Simulation summary

formula; space group; system; functional; remark; result
TaNbP2; Pmm2; -; GGA-PBEsol; -; bulk modulus 208 GPa
Ni3CoGe2Si2; No. 6; (001) plane strained biaxially by +2.4%, remaining dimensions unchanged; GGA-PBEsol; -; "mean distance to the nearest neighbour 2.316 Å; shortest distance from Ge to its first shell of neighbours 2.339 Å; longest distance from Ge to its first shell of neighbours 2.845 Å"
Al7N2P3As2; No. 44; -; GFN1-xTB (tight binding); without LO-TO splitting; top optical phonon 438 cm⁻¹
CoV2YH6; No. 38; -; LDA; -; net moment 0.1 μB per atom
Hf2LaKO6; No. 38; -; revPBE; -; mean electron mass 0.93 electron masses
TiGeO4; No. 65; at a pressure of 2.5 GPa; GGA-PBEsol; without LO-TO splitting; top optical phonon 812 cm⁻¹
Li2SbNbO6; No. 148; -; GGA-PBE; -; energy of formation -2.0 eV per atom
Cr2MoNbN2; No. 99; -; RPBE; doubtful: it includes the strain energy of another functional's geometry; energy of formation -0.4 eV per atom
SnPb2S4; No. 40; -; PET-MAD-S 1.6 (machine-learned potential); without LO-TO splitting; top optical phonon 344 cm⁻¹
InAgAsCl; No. 156; (0001) in-plane biaxial strain of -2%; LDA; -; volume 26 Å³ per atom
ScB2As3; No. 36; at a pressure of 16 GPa; r²SCAN; -; density of states within about 0.4 eV of the Fermi level 0.234 states/eV per atom
Mo2GeSn; P-6m2; at 4 GPa; WC; doubtful; "density of states at the Fermi level 0.632 states/eV per atom; mean Fermi velocity 2.811 10⁵ m/s"
C1b AuMnSb; -; -; MACE-MPA-0 (machine-learned potential); "not the ground state; without LO-TO splitting"; top optical phonon 116 cm⁻¹
Zn3SeTe2; No. 156; -; GGA-PBEsol; -; "lattice constant a 4.197 Å; lattice constant c 10.26 Å; density 5.627 g/cm³; mean distance to the nearest neighbour 2.533 Å"
AlGaIn2N4; No. 156; -; MACE-MPA-0 (machine-learned potential); -; energy of formation -0.4 eV per atom
Li4SiCO6; No. 5; -; GGA-PBE; -; energy of formation -2.0 eV per atom